Pt2Si3 in P6_3/mmc, Pt-site Pb (Pb_Pt), 1 out of 12 | HSE06 | substitution energy: 4.47 eV
HfPd12In3 in P4/mmm, Pd-site Ag (Ag_Pd) (site 2 of 5), 1 out of 24 | PBEsol | substitution energy: 0.19 eV
HfTi5N4O6 in Cm, S substituting for N (site 1 of 4), 1 in 12 | HSE06 (remark: doubtful: it includes the strain energy of another functional's geometry) | substitution energy: 1.63 eV
NiAl7 in Fm-3m, Co substituting for Ni, 1 in 4 | HSE06 | substitution energy: 1.01 eV
Mg3N2 in Ia-3, Ni substituting for Mg, 1 in 24 | HSE06 | substitution energy: 1.71 eV
Pb2SSe in P4mm, N substituting for S, 1 in 8 | r2SCAN (remark: doubtful: it includes the strain energy of another functional's geometry) | substitution energy: 3.48 eV
Ba5La3S8 in R-3m, Br substituting for S (next to 4 Ba and 2 La), 1 in 16 | SG4 (remark: doubtful: it includes the strain energy of another functional's geometry) | substitution energy: 0.95 eV
CuZnAs in F-43m, Zn-site Ga (Ga_Zn), 1 out of 8 | HSE06 | substitution energy: 0.21 eV
Nb2MoCu in P4/mmm, Hf substituting for Mo, 1 in 8 | PBEsol | substitution energy: 0.71 eV
InAl2P2As in P6_3mc, As-site Si (Si_As), 1 out of 8 | HSE06 (remark: doubtful: it includes the strain energy of another functional's geometry) | substitution energy: 1.81 eV
Ba2LaRuO6 in R-3, Se substituting for Ru, 1 in 4 | r2SCAN+rVV10 (remark: not the ground state) | substitution energy: 1.89 eV
Zr5Te6 in P-3m1, K substituting for Zr (site 1 of 4), 1 in 15 | HSE06 | substitution energy: 2.15 eV
Ba3Ga2Al3 in P6_3/mmc, Ga-site Li (Li_Ga), 1 out of 8 | PBEsol | substitution energy: 1.24 eV
ZrS2I2, I-site Se (Se_I) in a sheet, 1 out of 12 | PBEsol | substitution energy: 1.55 eV
ordered Cd0.25Hg0.5Zn0.25S in P3m1, Cd-site Sb (Sb_Cd), 1 out of 4 | r2SCAN+rVV10 | substitution energy: 3.05 eV
AgSe2O5 in P-1, Ag-site Cd (Cd_Ag), 1 out of 4 | PET-OMat-S (machine-learned potential) (remark: doubtful: it includes the strain energy of another functional's geometry) | substitution energy: -2.06 eV
beta-WO3 in Pbcn, W-site Fe (Fe_W), 1 out of 8 | HSE06 (remark: doubtful: the cell isn't fully relaxed) | substitution energy: 8.40 eV
ordered InP0.5As0.5 in P4/mmm, As-site Sb (Sb_As), 1 out of 8 | PET-OMAD-S (machine-learned potential) | substitution energy: 0.45 eV
In6P2AsSb3 in Pmm2, In-site Cd (Cd_In) (site 6 of 6), 1 out of 12 | HSE06 (remark: doubtful: it includes the strain energy of another functional's geometry) | substitution energy: 0.71 eV
Cd3Hg2Zn2S7 in Cm, Hg-site Al (Al_Hg) (site 1 of 2), 1 out of 6 | PBEsol | substitution energy: -1.59 eV
CuInSiTe4 in I-4, Te-site Se (Se_Te), 1 out of 20 | PBEsol | substitution energy: -0.42 eV
As2Se3 in C2/m, As-site Rh (Rh_As) (6-fold site), 1 out of 12 | LDA (remark: doubtful: it includes the strain energy of another functional's geometry) | substitution energy: -0.91 eV
post-perovskite MgGeO3, Mg-site Pb (Pb_Mg), 1 out of 6 | SCAN+rVV10 (remark: doubtful: it includes the strain energy of another functional's geometry) | substitution energy: 6.08 eV
Cd3Se2Te in Imm2, S substituting for Se, 1 in 10 | LDA (remark: doubtful: it includes the strain energy of another functional's geometry) | substitution energy: -0.23 eV
Na4RuH6 in R-3c, Ru-site Mn (Mn_Ru), 1 out of 4 | MACE-MPA-0+D3(BJ) (machine-learned potential) | substitution energy: 1.52 eV
TeI4 in P-1, Te-site Sb (Sb_Te), 1 out of 6 | LDA (remark: doubtful: it includes the strain energy of another functional's geometry) | substitution energy: -0.32 eV
Ba5SbP2 in Fmmm, Te substituting for P, 1 in 8 | HSE06 (remark: doubtful: it includes the strain energy of another functional's geometry) | substitution energy: -0.51 eV
LaAuO3 in P2_1/m, Au-site Zn (Zn_Au), 1 out of 6 | PBEsol | substitution energy: -0.90 eV
α-PbO2-type SnO2 in Pbcn, Lu substituting for Sn, 1 in 8 | optPBE-vdW (remark: doubtful: it includes the strain energy of another functional's geometry) | substitution energy: -3.09 eV
LiNbO3-type ZnSnO3, Zn-site Bi (Bi_Zn), 1 out of 8 | r2SCAN+rVV10 | substitution energy: 3.23 eV
Mg3Y4Ga in P4/mmm, Mg-site In (In_Mg) (next to 6 Mg and 8 Y), 1 out of 12 | PBEsol | substitution energy: -1.15 eV
antiferrodistortive SrTiO3, Ti-site Pb (Pb_Ti), 1 out of 8 | optB86b-vdW (remark: doubtful: it includes the strain energy of another functional's geometry) | substitution energy: 8.18 eV